{"formula": "4H-SiC", "sg": "P63mc", "case": "B on C's site next to B on C's site, 4H polytype, charge -1, spin 1/2, on the quasi-cubic site of C and the quasi-cubic site of C, about Cs symmetry, nucleus: C with 4 Si at 1.88 to 1.91 Å, 3.1 Å from the atom with the most spin, mean of 2 alike", "xc": "HSE06", "principal ¹³C hyperfine value (smallest in size) [MHz]": 12.6, "principal ¹³C hyperfine value (middle in size) [MHz]": 12.7, "principal ¹³C hyperfine value (largest in size) [MHz]": 27.1, "core-polarization part of the isotropic ¹³C hyperfine coupling [MHz]": -5.02}
{"formula": "C (carbon)", "sg": "Fd-3m, no. 227", "case": "C_i defect, charge -1, spin 1/2, about C2v symmetry, nucleus: C with 3 C at 1.30 to 1.41 Å, part of the defect and with the most spin", "xc": "HSE06", "principal ¹³C hyperfine value (smallest in size) [MHz]": 4.48, "principal ¹³C hyperfine value (middle in size) [MHz]": 6.02, "principal ¹³C hyperfine value (largest in size) [MHz]": 239, "core-polarization part of the isotropic ¹³C hyperfine coupling [MHz]": -92.3}